| formula | symmetry | theory | result |
|---|---|---|---|
| orthorhombic Rh4Mn3Hf | Cmmm | r2SCAN meta-GGA | site magnetic moment (max.) 3.94 μB; μ_0M_s 1.34 T; magnitude of the spin polarisation P at the Fermi energy 43 %; magnetic energy difference ΔE = E_other − EFM (lowest-energy other order) 26 meV per magnetic atom |
| KB2AsO6 | Cc | HSE06 hybrid DFT | theoretical Eg^dir 4.88 eV; volumetric mass density 3.51 g/cm^3 |